DFT results

Crystal & Symmetry & Method & net magnetic moment μ [μB/atom] \\
\hline
Zn$_{2}$SeO$_{3}$Cl$_{2}$ & P2$_{1}$/c, no. 14 & r²SCAN+D4 & 0.0 \\
KSbBr$_{2}$F$_{2}$ & P2/c, no. 13 & r²SCAN+rVV10 & 0.0 \\
2H-MoSe$_{2}$ & - & rev-vdW-DF2 & 0.0 \\
NaLa3S4 & Pm-3m & r²SCAN+rVV10 & 0.0 \\
AlTeBr$_{7}$ & P2$_{1}$3, no. 198 & r²SCAN+D4 & 0.0 \\
Nb$_{2}$OS$_{5}$ & P-1, no. 2 & r²SCAN+rVV10 & 0.0 \\
KGeTe & Cmcm, no. 63 & DFT-PBEsol & 0.0 \\
delafossite TaAgN$_{2}$ & R-3m, no. 166 & r²SCAN+rVV10 & 0.0 \\
GaTi$_{2}$C MAX phase & - & DFT-r2SCAN & 0.0 \\
KGeF$_{5}$ & P2$_{1}$2$_{1}$2$_{1}$, no. 19 & DFT-r2SCAN & 0.0 \\
AlAsO$_{4}$ & I4$_{1}$md, no. 109 & DFT-r2SCAN & 0.0 \\
CaPd3H2 & P4/mmm & DFT-r2SCAN & 0.0 \\